DFT results

hexagonal GaN, Zn(Ga)–As(N) pair, lowest-energy structure taken separately for each charge
functional: HSE06 hybrid DFT
remark: the spin is unsure; it may have changed its form; not checked against measurements
transition level above the valence band top at +2% biaxial strain in the (001) plane (+1/0): 0.370 eV